Simulation summary

Q: What does EAM (force field) give for Au1 Mo1 (Pm3̄m, No. 221)?
A: The energy of mixing from Mo and Au in the Im-3m structure is 286.2 meV/atom.

Q: What does DFT (PBEsol) give for Au1 Mo3 (Fm3̄m, No. 225) (remark: doubtful: the cell and its end members may not have kept one structure)?
A: The energy of mixing from Mo and Au in the Im-3m structure is 401.7 meV/atom.